DFT results

With r2SCAN meta-GGA, we obtain for Ba2AgGe3 (Fmmm, #69) a field gradient Vzz (Ag) of 14.5 ×10²¹ V/m² and a field gradient's asymmetry (Ag) of 0.06.
With r2SCAN meta-GGA, we obtain for Fe2Si (P4/mmm, #123) a field gradient Vzz (Si) of -0.37 ×10²¹ V/m² and a field gradient's asymmetry (Si) of 0.00.
Calculations on SbSeBr (Pnma, #62) with r2SCAN+rVV10 yield a field gradient Vzz (Sb) of -18.5 ×10²¹ V/m², a field gradient's asymmetry (Sb) of 0.17, a quadrupole coupling size (Sb) of 243 MHz, a highest NQR line (Sb) of 72.3 MHz, a field gradient Vzz (Se) of 10.7 ×10²¹ V/m² and a field gradient's asymmetry (Se) of 0.69.
With r2SCAN+rVV10, we obtain for CsEuAg2Te4 (P4mm, #99) a field gradient Vzz (Cs) of -4.55 ×10²¹ V/m², a field gradient's asymmetry (Cs) of 0.00, a quadrupole coupling size (Cs) of 0.378 MHz, a highest NQR line (Cs) of 0.081 MHz, a field gradient Vzz (Ag) of -3.51 ×10²¹ V/m² and a field gradient's asymmetry (Ag) of 0.94.
Calculations on Ba2ZnGa7 (P-4m2, #115) with r2SCAN meta-GGA yield a field gradient Vzz (Ba) of 4.16 ×10²¹ V/m², a field gradient's asymmetry (Ba) of 0.59, a quadrupole coupling size (Ba) of 23.7 MHz, a highest NQR line (Ba) of 12.5 MHz, a field gradient Vzz (Zn) of -3.99 ×10²¹ V/m² and a field gradient's asymmetry (Zn) of 0.00.
Calculations on Mg2Rh5B4 (Fmmm, #69) with r2SCAN meta-GGA yield a field gradient Vzz (Mg) of -0.76 ×10²¹ V/m², a field gradient's asymmetry (Mg) of 0.34, a quadrupole coupling size (Mg) of 3.64 MHz, a highest NQR line (Mg) of 1.07 MHz, a field gradient Vzz (B) of 1.00 ×10²¹ V/m² and a field gradient's asymmetry (B) of 0.83.
Calculations on Zn3TeO6 (C2/c, #15) with r2SCAN meta-GGA yield a field gradient Vzz (Te) of -6.04 ×10²¹ V/m² and a field gradient's asymmetry (Te) of 0.16.
With r2SCAN meta-GGA, we obtain for CaPd12 (P6/mmm, #191) a field gradient Vzz (Ca) of 0.77 ×10²¹ V/m², a field gradient's asymmetry (Ca) of 0.00, a quadrupole coupling size (Ca) of 0.755 MHz and a highest NQR line (Ca) of 0.162 MHz.
With r2SCAN+rVV10, we obtain for Ca8SbAs5 (I-4, #82) a field gradient Vzz (Sb) of 5.76 ×10²¹ V/m², a field gradient's asymmetry (Sb) of 0.00, a quadrupole coupling size (Sb) of 75.7 MHz and a highest NQR line (Sb) of 22.7 MHz.
With r2SCAN meta-GGA, we obtain for Ta2RhGa3 (P63/mmc) a field gradient Vzz (Ga) of -5.70 ×10²¹ V/m², a field gradient's asymmetry (Ga) of 0.60, a quadrupole coupling size (Ga) of 23.6 MHz and a highest NQR line (Ga) of 12.5 MHz.
Calculations on Ca3Cr2Ti3O12 (Ia-3d, #230) with r2SCAN+U yield a field gradient Vzz (O) of 2.98 ×10²¹ V/m², a field gradient's asymmetry (O) of 0.39, a quadrupole coupling size (O) of 1.84 MHz and a highest NQR line (O) of 0.537 MHz.
With r2SCAN+U, we obtain for BaMnF6 (R-3, #148) a field gradient Vzz (Ba) of 7.17 ×10²¹ V/m², a field gradient's asymmetry (Ba) of 0.00, a quadrupole coupling size (Ba) of 40.9 MHz, a highest NQR line (Ba) of 20.5 MHz, a field gradient Vzz (Mn) of -0.33 ×10²¹ V/m² and a field gradient's asymmetry (Mn) of 0.00.